Calculated properties

With r²SCAN, we obtain for a substitutional Re impurity at the Sr site in tetragonal SrCuO2 (substituted fraction x = 1/8) (remark: doubtful) a M_tot per cell of 2.94 μB.

With DD-RSH-CAM, we obtain for a substitutional Mg impurity at the Na site in sodium monouranate in Pbam (substituted fraction x = 1/8) a M_tot per cell of 1 μB.

With r2SCAN+D3(BJ)-ATM, we obtain for a substitutional Ti impurity at the Ca site (site 1 of 3) in Ca6Si2O in P21/c (substituted fraction x = 1/24) a M_tot per cell of 2 μB and a largest local spin magnetic moment μ_spin of 1.379 μB.

With r²SCAN, we obtain for Ir substituting for Mo in wolframite-type NiMoO4 in P2/c (1 in 4) (remark: not the ground state) a M_tot per cell of 7 μB and a largest local spin magnetic moment μ_spin of 1.589 μB.

Calculations on a substitutional Sb impurity at the Mn site in In2MnZnF6 in Fm-3m (substituted fraction x = 1/4) with LDA+U (remark: doubtful: the moment doesn't fit the electron count, so bands are partly filled on this k-mesh) yield a M_tot per cell of 14.59 μB and a largest local spin magnetic moment μ_spin of 4.670 μB.

With optB88-vdW, we obtain for a substitutional Hg impurity at the In site in Sc2InN3 in P2/m (substituted fraction x = 1/4) a M_tot per cell of 0.969 μB and a largest local spin magnetic moment μ_spin of 0.130 μB.

With optPBE-vdW, we obtain for a substitutional Al impurity at the Pt site (next to 2 Co and 10 Pt) in CoPt5 in P-62m (substituted fraction x = 1/30) (remark: doubtful) a M_tot per cell of 21.7 μB.

With r²SCAN, we obtain for a substitutional N impurity at the O site (site 1 of 3) in HfAsO4F in C2/m (substituted fraction x = 1/16) a M_tot per cell of 1 μB and a largest local spin magnetic moment μ_spin of 0.642 μB.

With MS0, we obtain for a substitutional F impurity at the O site in NaBa2O6I in I4/mmm (substituted fraction x = 1/18) a M_tot per cell of 1.001 μB and a largest local spin magnetic moment μ_spin of 0.172 μB.

With r²SCAN, we obtain for a substitutional Ga impurity at the In site (12-fold site) in CeIrIn5 in P4/mmm (substituted fraction x = 1/20) (remark: doubtful) a M_tot per cell of 4.047 μB.

With PBEsol, we obtain for a substitutional Zr impurity at the Gd site in gadolinium vanadate in I41/amd (substituted fraction x = 1/6) (remark: doubtful) a M_tot per cell of 34.81 μB and a largest local spin magnetic moment μ_spin of 6.863 μB.

Calculations on a neutral Pd vacancy (site 1 of 4) in ScCr2Pd9 in P4/mmm (48-atom cell) with PBEsol (remark: not the ground state; doubtful) yield a M_tot per cell of 21.07 μB.

Calculations on a substitutional Cd impurity at the Ga site (4-fold site) in Ca2Ga2O5 in Ima2 (25% Cd doping) with HSE06 (remark: doubtful) yield a M_tot per cell of 1 μB.

With rSCAN, we obtain for Rh substituting for Si in ZrSiO4 in I41/amd (12.5% Rh) a M_tot per cell of 1 μB and a largest local spin magnetic moment μ_spin of 0.604 μB.

Calculations on a neutral vacancy on the Ca sublattice in CaSn2S5 in Pmmn (calculated in a cell of 32 atoms) with rVV10 yield a M_tot per cell of 2 μB and a largest local spin magnetic moment μ_spin of 0.339 μB.

With LDA, we obtain for a substitutional Au impurity at the Hg site in CsHg2InSe4 in I222 (substituted fraction x = 1/8) (remark: doubtful: the moment doesn't fit the electron count, so bands are partly filled on this k-mesh) a M_tot per cell of 0.795 μB and a largest local spin magnetic moment μ_spin of 0.131 μB.